First-principles data

Task: estimate the WC result for Ca3ZnN2O [P4/mmm, #123].
Answer: me* 1.03 m_0

Q: What does PET-OMat-S (machine-learned potential) give for ZrWO4 [Cmmm]?
A: The V/N is 13 Å³/atom.

Task: estimate the rVV10 result for Hg2Ga2S3Se [Cm, #8] (lattice parameters set to In2Ga2S3Se values).
Answer: DOS near EF (about ±0.2 eV) 0.510 states/eV per atom

Q: What does r2SCAN give for the Au-Ag compound AuAg2 [C2/m, #12] (ε_biax = -1.5% in the (001) plane)?
A: The DOS near EF (about ±0.2 eV) is 0.243 states/eV per atom, the energy relative to the unstrained structure is 3.453 meV per atom and the mean in-plane normal stress in the tension-positive convention is -2.285 GPa.